{"compound": "midpoint configuration between AbC AcB and AbC BaC in antiparallel-stacked bilayer HfSe2", "system": "under a vertical pressure of 2 GPa, sites lettered from the bottom, anions in capitals", "method": "HSE06-D3(BJ) on r2SCAN+rVV10 geometries", "remark": "not checked against measurements; sensitive to the layer spacing, which this method didn't relax", "enthalpy difference ΔH with respect to the AbC AcB stacking order [meV per unit cell]": 34.12}
{"compound": "antiparallel-stacked bilayer HfS2 (AbC CbA)", "system": "under a vertical pressure of 1 GPa, sites lettered from the bottom, anions in capitals", "method": "rev-vdW-DF2", "remark": "not checked against measurements; sensitive to the choice of valence shells", "enthalpy difference ΔH with respect to the AbC AcB stacking order [meV per unit cell]": 91.36, "perpendicular distance between facing atomic planes of neighbouring layers [Å]": 3.341}
{"compound": "midpoint configuration between AbC AcB and AbC BaC in antiparallel-stacked bilayer PtS2", "system": "under a vertical pressure of 2 GPa, sites lettered from the bottom, anions in capitals", "method": "optB86b-vdW", "remark": "not checked against measurements; sensitive to the choice of valence shells", "enthalpy difference ΔH with respect to the AbC AcB stacking order [meV per unit cell]": 42.18, "perpendicular distance between facing atomic planes of neighbouring layers [Å]": 2.703}